Simulation summary

Crystal & Space group & Method & Remark & E$_f$ [eV per atom] \\
\hline
BaMgSe2 & Cmcm & DFT-HSE06 & - & -1.83 \\
ZrNbW2Ge2 & P4mm & r2SCAN+SOC & - & -0.30 \\
La2Au3Si & Pmm2 & DFT-r2SCAN & - & -0.89 \\
Sn$_2$GeSi$_5$ & P-42m, tetragonal & DFT-r2SCAN & - & 0.12 \\
cadmium zinc selenide (CdZn$_3$Se$_4$) & Pmm2, orthorhombic & DFT-r2SCAN & - & -0.82 \\
Ti3Cu2 & I4/mmm & LAK & doubtful: it includes the strain energy of another functional's geometry & -0.03 \\
Hf$_3$TiCN$_3$ & P4mm, tetragonal & DFT-r2SCAN & - & -1.72 \\
InB$_2$P$_2$Sb & P3m1, trigonal & PBEsol+D3(BJ) & - & 0.23 \\
AlAu3 & Pm-3m & DFT-HSE06 & - & -0.20 \\
In$_3$AlAs$_2$Sb$_2$ & P3m1, trigonal & DFT-PBEsol & - & -0.12 \\
Sc2GeSe4 & R-3m & PET-OMat-S+D3(BJ) (machine-learned potential) & - & -0.64 \\
hafnium niobium gallium nitride (Hf$_3$NbGa$_2$N$_2$) & P3m1, trigonal & DFT-PBEsol & - & -1.12 \\